MoAs2 (C2/m), +1.6% biaxial strain in the (001) plane, other dimensions held
functional: DFT-LDA
theoretical band gap: 0.0 eV
experiment: unstrained MoAs2 (C2/m): band gap 0 eV (a metal, no gap)

magnesium zinc oxide (Mg₄ZnO₅) (Immm, orthorhombic), under biaxial strain of -2% in the (010) plane
functional: AK13
theoretical band gap: 4.8 eV

strontium nickel silicide (SrNi₂Si₂) (I4/mmm, tetragonal)
functional: HSE06 hybrid DFT
theoretical band gap: 0.0 eV

hafnium cobalt germanide (HfCoGe₂) (P4/nmm, tetragonal), under biaxial strain of +3% in the (110) plane
functional: vdW-DF2
theoretical band gap: 0.0 eV